{"compound": "monoclinic AlNa3P2", "space_group": "C2/c", "system": "(001) in-plane biaxial strain of -4.5%, no out-of-plane cell relaxation", "method": "HSE06@PBE", "theoretical Eg [eV]": 2.32}
{"compound": "monoclinic NbTaK2O6", "space_group": "Pm", "method": "PET-MAD-S 1.6+D3(BJ) (machine-learned potential)", "atomic volume [Å3/atom]": 12.8}
{"compound": "orthorhombic Ge3Si5", "space_group": "Amm2", "system": "(001)-plane biaxial strain: +1.5%", "method": "GFN1-xTB (tight binding)", "atomic volume [Å3/atom]": 23.2}
{"compound": "rhombohedral H2TaNbO6", "space_group": "R3", "method": "MACE-MPA-0 (machine-learned potential)", "remark": "without LO-TO splitting", "ω_max(Γ) [cm^-1]": 1251}
{"compound": "Al2AsP", "space_group": "P-4m2", "system": "+3% uniaxial strain along [001], other dimensions held", "method": "DFT (LDA)", "elastic strain energy [meV/atom]": 7.080, "uniaxial stress (tension positive) [GPa]": 3.588}
{"compound": "orthorhombic NbW2RuO8", "space_group": "Cmmm", "system": "12 GPa", "method": "DFT-PBEsol", "lattice parameter a [Å]": 6.786, "cell length b [Å]": 6.826, "lattice parameter c [Å]": 5.497, "mass density [g/cm³]": 8.995, "mean NN distance [Å]": 1.946, "minimum first-shell distance around Ru [Å]": 1.914}
{"compound": "rhombohedral InFeO3", "space_group": "R32", "method": "DFT-PBEsol", "theoretical lowest direct band-gap energy E_dir [eV]": 0.900}
{"compound": "rhombohedral SnIn2Ag", "space_group": "R3m", "method": "DFT-PBEsol", "theoretical Eg [eV]": 0.00}